Computed values

crystal  symmetry  system  method  remark  result
MoMn₃S₄  P4̄3m, cubic  -  MACE-MPA-0 (machine-learned potential)  without LO-TO splitting  highest zone-center phonon frequency 333 cm-1
LaMoAl₄  Pmma, orthorhombic  -  r2SCAN  -  calculated band gap 0.00 eV
Mg4As2N  I4/mmm  -  PET-OMat-S (machine-learned potential)  -  volume 17.3 Å³/atom
Ce3Pt4Ge2Si2  Immm  -  PBEsol  -  net magnetic moment 0.04 μB/atom
BaVF₆  R3̄, rhombohedral  -  r2SCAN  -  largest spin moment on one atom 0.804 μB
CaRhCoP₂  I4̄m2, tetragonal  -  PBEsol  -  lattice constant a 3.894 Å; lattice constant c 9.549 Å; density 6.053 g/cm³; mean distance to the nearest neighbour 2.441 Å; shortest distance from Ca to its first shell of neighbours 2.985 Å; longest distance from Ca to its first shell of neighbours 3.080 Å
Pb4Sn2S3Te3  P3m1  -  HSE06  -  calculated band gap 0.52 eV
C₈H₆O₂  P2₁/c, monoclinic  -  TM  doubtful: it includes the strain energy of another functional's geometry  formation energy -0.16 eV/atom
CdHgSSe  P3m1, trigonal  (0001) plane strained biaxially by -2.4%  r2SCAN  without LO-TO splitting  highest zone-center phonon frequency 259 cm-1
WFe₂AuN  P4/mmm, tetragonal  at the lattice parameters of CrFe₂AuN  PBEsol  -  density of states within about 0.2 eV of the Fermi level 1.110 states/eV per atom; spin polarisation near the Fermi level 0.45 %; largest spin moment on one atom 1.546 μB; magnetocrystalline anisotropy (positive for an easy axis) 0.203 meV/atom; magnetocrystalline anisotropy per volume (positive for an easy axis) 2.885 MJ/m³; orbital moment of the most magnetic element 0.019 μB
V6NiGa  Pm-3  -  PBEsol  -  density of states within about 0.2 eV of the Fermi level 1.639 states/eV per atom; spin polarisation near the Fermi level 7.02 %; largest spin moment on one atom 0.139 μB
NaBaVF6  P312  +1% biaxial strain in the (0001) plane, other dimensions held  sX-LDA  -  calculated band gap 5.19 eV